First-principles data

Within hybrid DFT (HSE06), Fe₃PdPtNi₂ [P1̄, No. 2] (remark: doubtful: it includes the strain energy of another functional's geometry) is found to have a mixing energy relative to Fe₃Pt₂Ni₂ and Fe₃Pd₂Ni₂ in the C2/m structure of -2.81 meV/atom.